{"formula": "Al₃Ag", "sg": "P4/mmm, no. 123", "case": "neutral vacancy on the aluminum sublattice (VAl) (next to 12 Al), under -1% of biaxial strain in the (001) plane, 32-atom cell", "xc": "GGA-PBE", "average outward displacement of the defect's nearest neighbors [Å]": -0.038, "largest host-atom relaxation distance [Å]": 0.041}
{"formula": "ordered Sn₀.₂₅Si₀.₂₅Ge₀.₅", "sg": "P3m1, no. 156", "case": "neutral vacancy on the silicon sublattice (VSi) (next to 3 Ge and 1 Sn), 32-atom cell", "xc": "GGA-PBEsol", "average outward displacement of the defect's nearest neighbors [Å]": -0.489, "largest host-atom relaxation distance [Å]": 1.973}
{"formula": "Sc₂AsPO₈", "sg": "I-4m2, no. 119", "case": "neutral vacancy on the oxygen sublattice (VO) (next to 1 P), 36-atom cell", "xc": "r2SCAN meta-GGA", "average outward displacement of the defect's nearest neighbors [Å]": -0.154, "largest host-atom relaxation distance [Å]": 0.190}
{"formula": "ordered W₀.₅Mo₀.₅Se₁.₇₅Te₀.₂₅", "sg": "Pm, no. 6", "case": "neutral selenium on the tungsten site (SeW) (next to 5 Se and 1 Te), 24-atom cell", "xc": "PBE+D3(BJ)", "average outward displacement of the defect's nearest neighbors [Å]": 0.116, "largest host-atom relaxation distance [Å]": 0.230}
{"formula": "Cu2Sb-type MnAlGe", "sg": "P4/nmm", "case": "neutral Al vacancy, 24-atom cell", "xc": "GGA-PBEsol", "average outward displacement of the defect's nearest neighbors [Å]": -0.048, "largest host-atom relaxation distance [Å]": 0.124}
{"formula": "La2Ti2SiO9", "sg": "C2/m", "case": "neutral Ti vacancy (site 1 of 2), 28-atom cell", "xc": "GGA-PBEsol", "average outward displacement of the defect's nearest neighbors [Å]": 0.193, "largest host-atom relaxation distance [Å]": 0.318}
{"formula": "CSi7", "sg": "Amm2", "case": "neutral Si vacancy (site 5 of 5), 32-atom cell", "xc": "r2SCAN meta-GGA", "average outward displacement of the defect's nearest neighbors [Å]": -0.448, "largest host-atom relaxation distance [Å]": 0.477}
{"formula": "ordered Ge₀.₇₅Si₀.₂₅", "sg": "P3m1, no. 156", "case": "neutral vacancy on the germanium sublattice (VGe) (site 6 of 6), 32-atom cell", "xc": "r2SCAN meta-GGA", "average outward displacement of the defect's nearest neighbors [Å]": -0.145, "largest host-atom relaxation distance [Å]": 0.168}
{"formula": "ordered Sc₀.₅Ga₀.₅N", "sg": "P3m1, no. 156", "case": "neutral vacancy on the nitrogen sublattice (VN) (next to 3 Ga and 1 Sc), 36-atom cell", "xc": "GGA-PBEsol", "average outward displacement of the defect's nearest neighbors [Å]": -0.023, "largest host-atom relaxation distance [Å]": 0.148}
{"formula": "ordered In₀.₅Al₀.₅Se", "sg": "Cm, no. 8", "case": "neutral vacancy on the selenium sublattice (VSe) (site 1 of 6), 36-atom cell", "xc": "PBE+D3(BJ)", "average outward displacement of the defect's nearest neighbors [Å]": 0.380, "largest host-atom relaxation distance [Å]": 0.621}
{"formula": "2H-MoS₂", "sg": "P6₃/mmc, no. 194", "case": "neutral vacancy on the sulfur sublattice (VS), under +2.4% of biaxial strain in the (0001) plane, 24-atom cell", "xc": "PBE+D3(BJ)", "average outward displacement of the defect's nearest neighbors [Å]": -0.018, "largest host-atom relaxation distance [Å]": 0.051}
{"formula": "ordered CdSe₀.₅Te₀.₅", "sg": "P3m1, no. 156", "case": "neutral vacancy on the cadmium sublattice (VCd) (next to 3 Se and 1 Te), 36-atom cell", "xc": "GGA-PBEsol", "average outward displacement of the defect's nearest neighbors [Å]": -0.165, "largest host-atom relaxation distance [Å]": 0.371}
{"formula": "AlInO₃", "sg": "R3c, no. 161", "case": "neutral vacancy on the indium sublattice (VIn), 40-atom cell", "xc": "GGA-PBE", "average outward displacement of the defect's nearest neighbors [Å]": 0.140, "largest host-atom relaxation distance [Å]": 0.199}
{"formula": "ordered In₀.₅Al₀.₅As₀.₅Sb₀.₅", "sg": "R3m, no. 160", "case": "neutral vacancy on the indium sublattice (VIn), 28-atom cell", "xc": "GGA-PBE", "average outward displacement of the defect's nearest neighbors [Å]": -0.178, "largest host-atom relaxation distance [Å]": 0.243}
{"formula": "ordered W₀.₂₅Mo₀.₇₅S₁.₅Se₀.₅", "sg": "P-6m2, no. 187", "case": "neutral vacancy on the sulfur sublattice (VS) (site 2 of 3), 36-atom cell", "xc": "PBE+D3(BJ)", "average outward displacement of the defect's nearest neighbors [Å]": 0.000, "largest host-atom relaxation distance [Å]": 0.074}
{"formula": "HfSSe", "sg": "P-3m1, no. 164", "case": "neutral vacancy on the selenium sublattice (VSe), 24-atom cell", "xc": "r2SCAN+D3(BJ)", "average outward displacement of the defect's nearest neighbors [Å]": 0.050, "largest host-atom relaxation distance [Å]": 0.050}
{"formula": "ReMo₂WS₈", "sg": "Pmm2, no. 25", "case": "neutral tungsten on the molybdenum site (WMo) (site 2 of 2), 24-atom cell", "xc": "PBE+D3(BJ)", "remark": "doubtful: the cells may differ in a second way, such as a distortion that only some of them made, so their differences needn't come from the stated change", "average outward displacement of the defect's nearest neighbors [Å]": -0.001, "largest host-atom relaxation distance [Å]": 0.231}
{"formula": "ordered Sn₀.₁₂₅Ge₀.₈₇₅", "sg": "I-42m, no. 121", "case": "neutral tin on the germanium site (SnGe) (site 2 of 3), 32-atom cell", "xc": "GGA-PBE", "average outward displacement of the defect's nearest neighbors [Å]": 0.117, "largest host-atom relaxation distance [Å]": 0.124}
{"formula": "ZnLaPO", "sg": "P4/nmm, no. 129", "case": "neutral vacancy on the phosphorus sublattice (VP), under -2.4% of biaxial strain in the (001) plane (on the ordered crystal's own axes), 32-atom cell", "xc": "GGA-PBE", "average outward displacement of the defect's nearest neighbors [Å]": -0.156, "largest host-atom relaxation distance [Å]": 0.158}
{"formula": "BaGaGeH", "sg": "Cm", "case": "neutral H vacancy, under +4.5% of biaxial strain in the (11-20) plane, 32-atom cell", "xc": "GGA-PBE", "average outward displacement of the defect's nearest neighbors [Å]": -0.049, "largest host-atom relaxation distance [Å]": 0.060}
{"formula": "ordered Sn₀.₁₂₅Si₀.₈₇₅", "sg": "P-43m, no. 215", "case": "neutral vacancy on the silicon sublattice (VSi) (next to 3 Si and 1 Sn), 32-atom cell", "xc": "GGA-PBE", "average outward displacement of the defect's nearest neighbors [Å]": -0.346, "largest host-atom relaxation distance [Å]": 1.242}
{"formula": "NiCo₄Si₁₀", "sg": "P-1, no. 2", "case": "neutral vacancy on the silicon sublattice (VSi) (site 5 of 5), 30-atom cell", "xc": "GGA-PBE", "average outward displacement of the defect's nearest neighbors [Å]": -0.110, "largest host-atom relaxation distance [Å]": 0.166}
{"formula": "ordered Ta₀.₄Nb₀.₆N", "sg": "P-6m2, no. 187", "case": "neutral niobium on the tantalum site (NbTa), 40-atom cell", "xc": "r2SCAN meta-GGA", "average outward displacement of the defect's nearest neighbors [Å]": 0.013, "largest host-atom relaxation distance [Å]": 0.014}
{"formula": "Ga₃CuLa", "sg": "I4mm, no. 107", "case": "neutral gallium on the copper site (GaCu), 25-atom cell", "xc": "r2SCAN meta-GGA", "average outward displacement of the defect's nearest neighbors [Å]": 0.111, "largest host-atom relaxation distance [Å]": 0.135}